Computed values

Task: estimate the r²SCAN+rVV10 result for rhombohedral ordered AuBr<sub>0.5</sub>I<sub>0.5</sub> (R3m, No. 160) (remark: doubtful: it includes the strain energy of another functional's geometry).
Answer: E<sub>form</sub> 0.00 eV atom⁻¹

Q: What does HSE06 give for tetragonal As<sub>3</sub>Ga<sub>2</sub>In (I-4m2, No. 119)?
A: The theoretical band gap E<sub>g</sub> is 0.90 eV.

Q: What does r2SCAN give for rhombohedral BaO<sub>3</sub>Ti (R3m, No. 160)?
A: The min. optical phonon freq. at Γ (imag. as negative) is 170.3 cm-1, the average ε<sub>∞</sub> is 5.253, the long-wavelength refractive index n<sub>∞</sub> averaged over polarisation directions is 2.292 and the linear birefringence (e-ray index minus o-ray index) is -0.110.
In the lab, BaO3Ti (P4mm) shows an electronic permittivity of 5.8 (from n squared) and a refractive index of 2.4 (average index). In the lab, BaO3Ti (tetragonal, P4mm) shows a size of the birefringence of 0.073 (single crystal, 293 K, average of four crystals, optically negative).

Q: What does PBE give for orthorhombic CaO<sub>4</sub>Zn<sub>3</sub> (Amm2, No. 38)?
A: The average volume per atom is 14.2 Å3/atom.